r²SCAN+rVV10 run on C4H6O2S2 (space group #2) finished: electron effective mass = 7.00 electron masses
r²SCAN+rVV10 run on copper trifluoride (space group #12) finished: electron effective mass = 9.40 electron masses